First-principles data

With DFT (r2SCAN), we obtain for F substituting for O (site 3 of 12) in Sr3LaTa2Fe2O12 in P1 (4.17% F) (remark: doubtful: two programs disagree under PBEsol) a density of states within about 0.4 eV of the Fermi level of 0.136 states/eV per atom, a spin polarisation near the Fermi level of -100 %, a net spin moment of the cell of 17 μB and a largest spin moment on one atom of 3.759 μB.
With DFT (r2SCAN), we obtain for orthorhombic Pd2Ge3 (palladium germanide) in Pnma a lattice constant a of 16.79 Å, a lattice constant b of 3.237 Å, a lattice constant c of 6.340 Å, a density of 8.305 g/cm³, a mean distance to the nearest neighbour of 2.515 Å and a shortest distance between two atoms of 2.514 Å.